Formula; Symmetry; System; Method; Remark; Result
NiAl; Pm-3m; free-standing 1.42 nm thick (110) film, 7 atomic layers, 300 K, current along [1-10]; DFT (r2SCAN); not checked against measurements; "ballistic conductance per width (Fermi level shifted by -0.2 eV) 15.2 G₀/nm; ballistic conductance per width (Fermi level shifted by -0.1 eV) 15.6 G₀/nm; ballistic conductance per width (Fermi level shifted by +0.1 eV) 17.1 G₀/nm; ballistic conductance per width (Fermi level shifted by +0.2 eV) 17.3 G₀/nm"
product complex of the gas-phase protolysis Ir(acac)(CO)2 + HCl → IrCl(CO)2 + Hacac; -; "singlet; Hacac: acetylacetone (enol), acac: acetylacetonate"; PW6B95-D3(BJ)//ωB97X-D3(BJ); not checked against measurements; enthalpy at 298 K relative to the separated reactants -40.6 kJ/mol
wz-CoO(0001) with 5.7 bridging OH nm⁻², as a model of the native oxide on cobalt; -; reaction O-H* + Ru(tmm)(CO)3 → O-Ru(CO)3(tmm·H)* (Ru(tmm)(CO)3 = tricarbonyl(trimethylenemethane)ruthenium), slab cell with a surface area of 1.40 nm²; HSE06-D3(BJ)//r2SCAN+rVV10; "r2SCAN+rVV10 missed its lab check on barriers; the saddle may be that of another motion"; "activation barrier (from the adsorbed state) 1.04 eV; transition-state energy (relative to the separated reactants) 0.37 eV"
interstitial O in non-crystalline Ga-Zn oxide of metal ratio Ga:Zn = 2:1; -; site forming a peroxide in charge state 0, one O bonded to Ga (1.89 Å) and Zn (2.22 Å), the other to Ga (1.86 Å) and Zn (2.05 Å); DFT (r2SCAN); "a learned potential made the glass; not checked against measurements, and a related check on crystals missed; a single hole may be bound too weakly; one site in one model"; effective correlation energy U -0.22 eV
the gas-phase dissociative electron attachment e⁻ + SiH(OSiH3) → Si(OSiH3)⁻ + H; -; -; CCSD(T)//ωB97X-D3(BJ); not checked against measurements; thermochemical threshold energy at 0 K 2.38 eV
ordered Hf0.5Zr0.5O2; Pc; (Ti_Hf–H_i) defect complex, ordered alloy, ground-state structure in each charge state; DD-r2SCAN; not checked against measurements; "relaxation volume (charge -2, Fermi level at the valence band top) 3.0 Å³; relaxation volume (charge -2, Fermi level at the conduction band bottom) -1.4 Å³"
ZnInGaO4; R3m; point defect Ta_Ga, ordered structure, +2 charge state; DFT (r2SCAN); -; "distance from Ta to O (the 3 nearest O) 1.90 Å; stretching force constant between Ta and O (the 3 nearest O) 20.5 eV/Å²; distance from Ta to O (the 4th to 5th nearest O) 1.98 Å; stretching force constant between Ta and O (the 4th to 5th nearest O) 9.8 eV/Å²"
C; Fd-3m; point defect As_i, charge state +2, 1 unpaired electron, free-carrier scattering neglected; PBEsol (partly with r2SCAN force constants) + T-matrix and Boltzmann transport; "the same calculation in r2SCAN missed its lab check on dopants that give free carriers; leaves out scattering by the defect's spin or reorientation; from a small supercell, whose images affect the defect strongly"; "threshold defect concentration (lowering the lattice thermal conductivity at 300 K by 10%) 7.4e+17 cm⁻³; threshold defect concentration (lowering the lattice thermal conductivity at 300 K by 50%) 1.1e+19 cm⁻³"
dissociation of Ti(N(CH3)2)Cl2* into TiCl2* and N(CH3)2* on Al-terminated γ-TiAl(110); -; -; harmonic transition-state theory on optB88-vdW//rev-vdW-DF2; the same calculation in rev-vdW-DF2 missed its lab check on barriers; "log10 of the forward rate constant in s⁻¹ (200 °C) 3.2; log10 of the forward rate constant in s⁻¹ (300 °C) 4.9; log10 of the forward rate constant in s⁻¹ (400 °C) 6.1; log10 of the backward rate constant in s⁻¹ (300 °C, per site at unit coverages) 7.7"
m-HfO2; -; point defect Mo_Hf, charge -3, spin 1/2, about C1 symmetry, nucleus: Hf with 7 O at 2.04 to 2.26 Å, 3.82 Å from the atom with the most spin; r2SCAN on HSE06 geometries; "hardly checked against measurements for such a metal; this charge is never the stable one; the isotropic part lacks core polarization"; "isotropic ¹⁷⁷Hf hyperfine coupling a 8.86 MHz; axial ¹⁷⁷Hf hyperfine coupling b (A∥ = a + 2b) 0.43 MHz"
conversion of H2O and Ge(SiH3)4 to Ge(OH)(SiH3)3 and SiH4 in an aqueous medium; -; 1 M in pure H2O, no dissociation, no explicit solvent waters; ωB97M-V/SMD//B3LYP-D4; checked against only a few measurements; "Gibbs energy of reaction at 25 °C 16.4 kJ/mol; electronic energy of reaction 36.0 kJ/mol"
gaseous Bi(OH)2; -; name: dihydroxobismuth; ωB97X-D3(BJ); -; "zero-point energy 0.687 eV; lowest harmonic wavenumber 76 cm-1; highest harmonic wavenumber 3874 cm-1"
Ru; Fm-3m; Be substituting for Ru at the (111) coherent twin boundary; DFT (r2SCAN); "not checked against measurements; the reference site may not be converged"; "segregation energy (on the site nearest the fault plane, negative if bound) -0.061 eV; segregation energy (on the lowest site near the fault, negative if bound) -0.075 eV"
the reaction acac* → CH3C(CH)O* + CH3CO* on Ir(111); -; acac: acetylacetonate; RPBE//rev-vdW-DF2; not checked against measurements; reaction energy (each species adsorbed separately) -0.94 eV
bare Cu(111) surface; -; "band of the bend of CH bonded to two C (mixed with the bend of CH bonded to two C and Cu; the 7th highest in wavenumber of 8 such; one mode per cell) at the reacting site after the step aniline → NHPh* + H* (aniline dissociates at a bond to H), A_cell = 0.9 nm²"; r2SCAN+rVV10; the product may have lower forms; share of the named motion in the band 50 %
OH-terminated a-Ta2O5 (4.7 groups/nm²) following O–H* + Ru(C5H4C2H5)2(g) → O–Ru(C5H4C2H5)* + C5H5C2H5(g); -; reaction Ru(EtCp)* + H2 → RuH(EtCp)* + H* (with that H on an atom that held the fragment), 1.27 nm² supercell, gas pressure 10 Pa; transition-state theory on rev-vdW-DF2//r2SCAN+rVV10; "not checked against measurements; one patch of a glass that a learned potential made; the adsorbed molecule has a nearly broken bond; the product can fall back, so it assumes a further step that takes 1 s; the slab has a lower form"; "log10 of the net rate per site in s⁻¹, ignoring competing reactions (150 °C) -15.5; log10 of the net rate per site in s⁻¹, ignoring competing reactions (250 °C) -14.6; log10 of the net rate per site in s⁻¹, ignoring competing reactions (350 °C) -14.0; log10 of the net rate per site in s⁻¹, ignoring competing reactions (450 °C) -13.5"